Calculated properties

PBEsol gives Ag2Ba2SeTeF2 (P4mm) (remark: without LO-TO splitting) a highest phonon wavenumber at q = 0 (without LO–TO splitting) of 251 cm^-1.
r²SCAN gives ordered CsSrP0.5As0.5 (P4mm) (remark: without LO-TO splitting) a highest phonon wavenumber at q = 0 (without LO–TO splitting) of 191 cm^-1.